Within SevenNet-0+D3(BJ) (machine-learned potential), a sheet of InTe (R3m) (1 layer) is found to have an E$_{f}$ of -0.2 eV atom⁻¹. Li$_{9}$Sb$_{2}$As (#63) was studied in AM05, where its E$_{f}$ equals -0.6 eV atom⁻¹. Within MACE-MPA-0 (machine-learned potential), KNaBaSnO$_{4}$ (#2) is found to have an E$_{f}$ of -1.9 eV atom⁻¹. Within revPBE, Cu$_{3}$Si (#139) (remark: doubtful: it includes the strain energy of another functional's geometry) is found to have an E$_{f}$ of 0.0 eV atom⁻¹. Experiment gives Cu3Si (phase not stated) a formation enthalpy of -13.6 kJ/mol, or -0.0352 eV/atom. Within r2SCAN, B$_{2}$AsN (#8) is found to have an E$_{f}$ of -0.2 eV atom⁻¹. CaZn$_{2}$As$_{2}$ (#164) was studied in r2SCAN+rVV10 (remark: doubtful: it includes the strain energy of another functional's geometry), where its E$_{f}$ equals -0.8 eV atom⁻¹. Within PBE, MoWMn2Co4P4 (Pm) (remark: doubtful: it includes the strain energy of another functional's geometry) is found to have an E$_{f}$ of -0.6 eV atom⁻¹. NbSTe (#160) was studied in SevenNet-l3i5 (machine-learned potential) (remark: doubtful: it includes the strain energy of another functional's geometry), where its E$_{f}$ equals -0.7 eV atom⁻¹. Within PW91, Nb$_{4}$NiSi (#124) (remark: doubtful: it includes the strain energy of another functional's geometry) is found to have an E$_{f}$ of -0.4 eV atom⁻¹. Ti$_{2}$SiGe (#11) was studied in PET-MAD-S 1.6 (machine-learned potential), where its E$_{f}$ equals -0.7 eV atom⁻¹. Nb$_{2}$MoSi$_{6}$ (#21) was studied in PET-OMat-S (machine-learned potential), where its E$_{f}$ equals -0.5 eV atom⁻¹. Within optB88-vdW, RuRhCo2 (P4/mmm) (remark: doubtful: it includes the strain energy of another functional's geometry) is found to have an E$_{f}$ of 0.1 eV atom⁻¹. wurtzite InP (P63mc) was studied in LDA, where its E$_{f}$ equals -0.2 eV atom⁻¹. Experiment gives InP (sphalerite, F-43m) a formation enthalpy of -22 kcal/mol (298 K). Within PBE+D3(BJ), MoW2VS8 (Pmm2) is found to have an E$_{f}$ of -1.0 eV atom⁻¹. Si$_{3}$GeO$_{8}$ (#156) was studied in LDA, where its E$_{f}$ equals -2.7 eV atom⁻¹. HfTiVN$_{3}$ (#156) was studied in PBE (remark: doubtful), where its E$_{f}$ equals -1.4 eV atom⁻¹. A free-standing 2D crystal of Al$_{2}$TeSe (#160) (1L) was studied in PBE+D3(BJ), where its E$_{f}$ equals -0.4 eV atom⁻¹. Rb$_{2}$SnBrCl$_{5}$ (#107) was studied in SevenNet-l3i5 (machine-learned potential), where its E$_{f}$ equals -1.5 eV atom⁻¹. Within LDA, MgCdZn3Se5 (Imm2) (remark: doubtful: it includes the strain energy of another functional's geometry) is found to have an E$_{f}$ of -0.7 eV atom⁻¹. Within PBEsol, Cs$_{4}$Ag$_{3}$AuO$_{4}$ (#42) is found to have an E$_{f}$ of -0.8 eV atom⁻¹. LaB$_{6}$ (#221) was studied in LDA (remark: doubtful: it includes the strain energy of another functional's geometry), where its E$_{f}$ equals -0.6 eV atom⁻¹. Experimentally, it has a formation enthalpy of -400 kJ/mol, or -0.592 eV/atom (cubic hexaboride). Within PBE, SnGe (#164) is found to have an E$_{f}$ of 0.1 eV atom⁻¹. Within r2SCAN+rVV10, TaGeC2 (P63mc) (remark: doubtful: it includes the strain energy of another functional's geometry) is found to have an E$_{f}$ of 0.3 eV atom⁻¹. Sc$_{3}$Al$_{2}$N$_{5}$ (#139) was studied in PBEsol, where its E$_{f}$ equals -1.7 eV atom⁻¹. Within SevenNet-l3i5 (machine-learned potential), SrCu$_{2}$Ge$_{2}$ (#139) is found to have an E$_{f}$ of -0.4 eV atom⁻¹. MnP-type IrSi (Pnma) was studied in PBEsol, where its E$_{f}$ equals -0.7 eV atom⁻¹. Experimentally, it has a formation enthalpy of -134 kJ/mol, or -0.694 eV/atom (298 K). HfZrSe$_{2}$Te$_{2}$ (#10) was studied in LDA (remark: doubtful: it includes the strain energy of another functional's geometry), where its E$_{f}$ equals -1.1 eV atom⁻¹. Within PET-MAD-S 1.6 (machine-learned potential), a free-standing 2D crystal of HfPtSe$_{3}$Te (#6) (1L) (remark: doubtful: it includes the strain energy of another functional's geometry) is found to have an E$_{f}$ of -0.8 eV atom⁻¹. Within PBEsol, GaAl$_{2}$As$_{2}$P (#156) is found to have an E$_{f}$ of -0.4 eV atom⁻¹. Within r2SCAN, K$_{3}$SbSe$_{4}$ (#161) is found to have an E$_{f}$ of -1.0 eV atom⁻¹. Within PBE, SiTeS (I212121) is found to have an E$_{f}$ of -0.3 eV atom⁻¹. Pb$_{2}$MoWO$_{8}$ (#82) was studied in BLYP, where its E$_{f}$ equals -2.1 eV atom⁻¹.